According to PBEsol+U+V, CrGeO6Sb (No. 102) (element: Cr) has an average linear-response Hubbard U of 6.70 eV, a mean extended Hubbard parameter V for metal–ligand pairs (linear response) of 1.18 eV and a d character of the VBM (PBEsol+U+V) of 0.00 %. According to PBEsol+U+V, orthorhombic perovskite LaO3V (element: V) has an average linear-response Hubbard U of 6.02 eV, a mean extended Hubbard parameter V for metal–ligand pairs (linear response) of 0.96 eV and a d character of the VBM (PBEsol+U+V) of 49 %. At the PBEsol+U+V level, La6CoO12 (R-3) (element: Co) shows an average linear-response Hubbard U of 8.17 eV, a mean extended Hubbard parameter V for metal–ligand pairs (linear response) of 1.27 eV and a d character of the VBM (PBEsol+U+V) of 0.00 %. At the PBEsol+U+V level, CoMn2O4 (I41/amd) (element: Mn) shows an average linear-response Hubbard U of 6.78 eV, a mean extended Hubbard parameter V for metal–ligand pairs (linear response) of 0.91 eV and a d character of the VBM (PBEsol+U+V) of 27 %. According to PBEsol+U+V, CoCr2O4 spinel (element: Co) has an average linear-response Hubbard U of 7.53 eV, a mean extended Hubbard parameter V for metal–ligand pairs (linear response) of 1.14 eV and a d character of the VBM (PBEsol+U+V) of 30 %. According to PBEsol+U+V, Sr2V3O9 (Cc) (element: V) has an average linear-response Hubbard U of 6.32 eV, a mean extended Hubbard parameter V for metal–ligand pairs (linear response) of 1.48 eV and a d character of the VBM (PBEsol+U+V) of 14 %. At the PBEsol+U+V level, Fe2O9P2Sr (No. 62) (element: Fe) shows an average linear-response Hubbard U of 6.36 eV, a mean extended Hubbard parameter V for metal–ligand pairs (linear response) of 1.20 eV and a d character of the VBM (PBEsol+U+V) of 6 %.